First-principles data

C4Br4S3 in P-1, at a pressure of 2 GPa / HSE06+D3 / calculated lowest direct bandgap 2.570 eV / mh* (harmonic average over directions) 2.643 m_e
Cs2HfF4Br2 in C2/m / HSE06 / calculated lowest direct bandgap 5.994 eV
CaB2F8 in P-3m1, under biaxial strain of +1.6% in the (0001) plane, other dimensions fixed / r2SCAN0 / calculated lowest direct bandgap 11.35 eV
WS3 in Pbcn / TM / calculated lowest direct bandgap 0.846 eV